First-principles data

formula & symmetry & case & theory & elastic shear modulus [GPa] & modulus of elasticity [GPa] \\
\hline
tetragonal Ca$_{3}$MgSe$_{4}$ & No. 123 & - & r²SCAN+rVV10 & 38 & 94 \\
orthorhombic Y$_{2}$MgN & No. 63 & spin-paired calculation & r2SCAN & 37.7 & 96.2 \\
orthorhombic Ba$_{2}$Ni$_{3}$N$_{2}$ & No. 41 & - & r2SCAN & 26 & 71 \\
tetragonal Ti$_{3}$Cu$_{2}$ & No. 139 & - & r2SCAN & 49 & 130 \\
orthorhombic HoCoGe & No. 62 & - & r2SCAN & 61 & 148 \\
rhombohedral ordered ZnTe$_{0.25}$S$_{0.75}$ & No. 160 & - & r2SCAN & 32 & 83 \\
BaZnO2 & P3121 & - & r2SCAN & 36 & 97 \\
monoclinic V$_{5}$O$_{12}$ & No. 14 & - & r²SCAN+U & 34 & 83 \\
trigonal TiTaN & No. 156 & - & r2SCAN & 134 & 341 \\
CdRuO4 & P2/c & - & r2SCAN & 32 & 88 \\
2H beta-GaSe & - & - & r²SCAN+rVV10 & 20 & 49 \\
orthorhombic CaCu$_{6}$In$_{6}$ & No. 71 & - & r2SCAN & 48 & 122 \\
orthorhombic Ag$_{2}$HgSiSe$_{3}$S & No. 31 & - & r²SCAN+rVV10 & 13 & 36 \\
hexagonal SrGa(BO$_{3}$)F$_{2}$ & No. 190 & - & r2SCAN & 42 & 109 \\
tetragonal ordered Mg$_{0.25}$Hg$_{0.25}$Cd$_{0.5}$Se & No. 121 & - & r2SCAN & 15 & 42 \\
tetragonal Ti$_{2}$NbZn & No. 139 & - & r²SCAN+rVV10 & 52 & 138 \\